Computed values

Within PBEsol, germanium diffusion along the coincidence-site-lattice interface between iridium (111) and titanium-terminated TiN(111) (lattices matched 16:13 by surface cells, in-plane rotation 13.9°, TiN lattice strained to fit by 0.8% and 0.8%) (remark: the same calculation in r2SCAN missed its lab check; an idealized interface; metastable, as the host can rebuild around the defect) is found to have an E_segr vs the solute in its ground-state site in bulk Ir (<0 = bound) of -0.24 eV.